First-principles data

| formula | symmetry | system | theory | remark | result | observed |
|---|---|---|---|---|---|---|
| orthorhombic antimony selenide | - | nanosheet, 1-layer | PET-OMAD-S+D3(BJ) (machine-learned potential) | - | cleavage energy 0.90 J/m^2 | - |
| CsKTeSe | P3m1, No. 156 | - | SCAN | - | mh* (harmonic average over directions) 1.887 m_0 | - |
| Ba4ZnHgAsP3 | P1, No. 1 | - | SevenNet-0 (machine-learned potential) | - | ΔEf -0.90 eV/atom | - |
| ScPd2Ni | P4/mmm | neutral Pd vacancy, 32-atom cell, from the pure elements | PET-OMat-S (machine-learned potential) | - | ΔEf 1.85 eV | - |
| intermetallic YCoGa | P-62m, No. 189 | - | SOGGA | - | calculated energy band gap 0.00 eV | - |
| AcHO2 | P21/m | - | DFT-PBEsol | without LO-TO splitting | highest optical phonon frequency at Γ 3662 cm^-1 | - |
| L10 CoPt | - | substitutional gold impurity at the cobalt site, 1 out of 16 | DFT-PBEsol | - | substitution energy E_sub 0.67 eV | - |
| Li2HOCl | P4mm, No. 99 | neutral chlorine vacancy, supercell of 40 atoms | vdW-DF2 | - | net spin magnetization integrated over the cell 1 Bohr magnetons; max. atomic spin moment ms 0.127 Bohr magnetons | - |
| MnCN2 (manganese carbodiimide) | R-3m, No. 166 | - | DFT-PBEsol | - | max. atomic spin moment ms 4.087 Bohr magnetons | - |
| BaSr3S4 (barium strontium sulfide) | P4/mmm, No. 123 | (110) slab, 15.2 Å slab | DFT-HSE06 | - | ionisation energy 4.94 eV | - |
| In2S3 (indium sulfide) | R-3c, No. 167 | - | DFT-HSE06 | - | calculated largest eigenvalue gap in the neighborhood of the Fermi level 1.430 eV; calculated electronic gap between occupied and empty levels 1.430 eV | In2S3 (β, I41/amd): band gap 2.1 eV (indirect) |
| TiSiC2 | P3m1 | (11-20) surface, 6.5 Å film | DFT-r2SCAN | - | surface energy γ 2.05 J/m^2 | - |